Calculated properties

crystal	symmetry	case	method	remark	result
a 3-atom Ni cluster on α-cristobalite SiO2(101) with 4.9 F per nm²	-	lowest heaped or upright form	r²SCAN+rVV10	an atom lies within the surface	closest Ni···Ni contact within the cluster 2.23 Å; nearest-neighbor distance to a surface F atom 1.90 Å; cluster charge by Bader (QTAIM) partitioning 0.57 e; Σm_Hirshfeld over the cluster atoms (spin only) 2.0 Bohr magnetons; adhesion energy of the cluster to the support, without cluster relaxation energy (positive = attractive) 1.65 eV
[Cr(NH3)4(OH)(H2O)]²⁺(aq)	-	octahedral quartet, three unpaired electrons	ωB97M-V/SMD//B3LYP-D4 with no outer waters	-	IAO charge on Cr 1.48 e; mean charge on an ammine (NH3) ligand from intrinsic atomic orbital analysis 0.24 e; q_IAO(H2O ligand) 0.17 e; OH ligand charge (IAO) -0.59 e; most positive H atomic charge (IAO) 0.441 e; atomic spin population of chromium 3.00
S⁻ production by DEA to gas-phase WSCl3 with WCl3 as the neutral fragment	-	-	B2GP-PLYP-D3(BJ)//ωB97X-D3(BJ)	not checked against measurements	0 K thermochemical threshold energy 3.26 eV
the gas-phase dissociation SiOCl2⁺ → SiOCl⁺ + Cl	-	-	ωB97M-V//ωB97X-D3(BJ)	not checked against measurements	fragmentation energy at 0 K 3.01 eV
diamond cubic Si	Fd-3m	interstitial Ir, charge 0, spin 1/2, about Cs symmetry	r²SCAN on HSE06 geometries	-	total spin population on the Ir atoms 0.15 electrons; total spin population on the Si atoms 0.85 electrons
a free-standing (011) film of 8 cation layers cut from monoclinic (P21/c) Hf0.5Zr0.5O2	-	Hf and Zr in alternate planes, with 3 H2O taken up on each face per 38 Å² cell	one-shot HSE06 on r²SCAN+rVV10 orbitals and geometries	the same calculation in r2SCAN+rVV10 missed its lab check	surface energy γ (mean of both faces, relative to the crystal and free H2O at 0 K) -0.14 J m-2; mean H2O uptake energy per molecule, relative to the adsorbate-free film (negative if downhill) -1.317 eV
gaseous Zr(MeCp)⁻	-	triplet, anion of: (methylcyclopentadienyl)zirconium	B2GP-PLYP-D3(BJ)//ωB97X-D3(BJ)	-	quintet–triplet electronic energy gap (E_Q − E_T) 0.34 eV
reaction Mo(CH2CHCH2)Cp(CO)2* + O* → Mo(CH2CCH2)Cp(CO)2* + OH* on Mo(111)	-	-	rev-vdW-DF2	-	stretched C-H bond length in the TS geometry (bond breaking) 1.37 Å; d(H–O) at the transition state for the incipient bond 1.30 Å; TS imaginary mode frequency with a frozen slab (absolute value) 1302 cm⁻¹; net atomic Bader charges summed over the adsorbate in the transition state -3.00 e; E_ZPE(TS) − E_ZPE(IS) -0.07 eV
amorphous InGaZnO4	-	In atom (bonded to 5 O; 3.89 Å from the defect) at interstitial H (charge -1; as a hydroxyl; nearest metals Ga at 2.4 Å, Zn at 2.6 Å, In at 2.8 Å, Ga at 3.1 Å and Zn at 3.3 Å)	r2SCAN	such values missed their lab check, which had only other elements; a learned potential made the glass; metals trap two of the electrons, and in HSE06 such forms are almost never as stable as charge +1; includes a lasting rearrangement of the glass	C_Q (e²qQ/h) of ¹¹⁵In -218 MHz; electric field gradient asymmetry parameter 0.89
aqueous cleavage of the Si-O bond of Si(OH)3-OAl(OH)3⁻ (a cluster model of a silicate of Al) by acid hydrolysis with H3O⁺	-	associative pathway, 3 additional explicit waters, etchant concentration 1 mol/L	r²SCAN-D4/SMD//B3LYP-D4	this method missed its lab check; in ωB97M-V/SMD it lies below a neighboring minimum, so is no barrier from that side; includes the metal's uptake of water; the metal may hold too few waters; forms with a further bridge, which can be much lower, were left out	Gibbs free energy of the first transition state (Si-O bond formation and H transfer) relative to the separated reactants at 25 °C 37.4 kJ mol⁻¹; ΔG(TS3, Si–O cleavage + H transfer) vs. separated reactants at 25 °C 37.1 kJ mol⁻¹
neutral Kr atom interacting with a neutral Lu atom in vacuum	-	lowest state found, a positive value means Lu is the positive end of the dipole	scalar-relativistic r²SCAN	-	dipole moment at a separation of 1.4 Å 0.06 D; dipole moment at a separation of 1.5 Å -0.10 D; dipole moment at a separation of 1.6 Å -0.47 D; dipole moment at a separation of 1.8 Å -1.56 D; dipole moment at a separation of 2 Å -2.70 D; dipole moment at a separation of 2.2 Å -3.50 D
nitrogen incorporated in place of oxygen in an amorphous oxide of In, Ga and Zn in the atomic ratio 1:3:2	-	charge q = -1, nitride species, bond distances in Å: N-Ga 1.81, N-Zn 1.90, N-Zn 1.95, N-Zn 2.05	r2SCAN	a learned potential made the glass	maximum harmonic wavenumber ν̃_max of the defect atoms, host held fixed 748 cm⁻¹; Bader charge q_Bader of that N -1.55 e